Computed values

r2SCAN+D3(BJ) gives the (110) face of monoclinic strontium aluminum germanide (Sr3Al2Ge4) [C2/m] (3.9 Å film) a γ_surf of 0.94 J/m2.
PET-OMat-S (machine-learned potential) predicts that the (001) face of monoclinic Pt3AgCu8 intermetallic [C2/m] (19.2 Å film) (remark: doubtful: the cells may differ in a second way, such as a distortion that only some of them made, so their differences needn't come from the stated change) has a γ_surf of 1.48 J/m2.
DFT-PBEsol predicts that the (11-20) face of trigonal hafnium vanadium indium carbide (HfV3In2C2) [P3m1] (4.6 Å film) has a γ_surf of 2.22 J/m2.
DFT-PBEsol predicts that the (100) face of orthorhombic RuIr5 intermetallic [Cmmm] (3.8 Å film) has a γ_surf of 3.38 J/m2.
AM05 predicts that the (110) surface of ScPd5Zn4 [P4/mmm] (9.0 Å film) (remark: doubtful: it includes the strain energy of another functional's geometry) has a γ_surf of 1.41 J/m2.
PET-OMat-S (machine-learned potential) predicts that the (100) face of tetragonal RhCo2 intermetallic [P4/nmm] (5.2 Å film) has a γ_surf of 2.33 J/m2.
PET-OMat-S (machine-learned potential) predicts that the (010) face of orthorhombic PtNi4CuAl4 intermetallic [Amm2] (7.6 Å film) has a γ_surf of 1.73 J/m2.
DFT (r2SCAN) gives the (100) face of monoclinic Pd2NiAu3Sn6 intermetallic [C2/m] (10.8 Å film) a γ_surf of 0.82 J/m2.
hybrid DFT (HSE06) predicts that the (11-20) face of rhombohedral magnesium titanium carbide (MgTi2C) [R-3m] (4.6 Å film) (remark: doubtful: it includes the strain energy of another functional's geometry) has a γ_surf of 2.27 J/m2.
hybrid DFT (HSE06) gives the (10-10) face of rhombohedral BaRh2In intermetallic [R-3m] (5.3 Å film) (remark: doubtful: it includes the strain energy of another functional's geometry) a γ_surf of 0.77 J/m2.
hybrid DFT (HSE06) predicts that the (11-20) face of rhombohedral potassium samarium sulfide (KSmS2) [R-3m] (4.1 Å film) (remark: doubtful: it includes the strain energy of another functional's geometry) has a γ_surf of 0.22 J/m2.
HISS predicts that the (11-20) surface of Sc2N [P63mc] (6.4 Å film) (remark: doubtful: it includes the strain energy of another functional's geometry) has a γ_surf of 1.72 J/m2.
r2SCAN+rVV10 gives the (101) face of tetragonal RhNi4 intermetallic [I4/mmm] (10.0 Å film) (remark: doubtful: it includes the strain energy of another functional's geometry) a γ_surf of 2.69 J/m2.
MACE-MPA-0 (machine-learned potential) gives the (100) surface of YNbSi [P4/nmm] (11.9 Å film) a γ_surf of 1.58 J/m2.
DFT-PBEsol predicts that the (010) face of monoclinic Ir2Rh3 intermetallic [P2_1/m] (7.6 Å film) has a γ_surf of 3.11 J/m2.
PET-MAD-S 1.6 (machine-learned potential) gives the (010) surface of ScAuSnS2Se [Cmcm] (7.0 Å film) a γ_surf of 0.23 J/m2.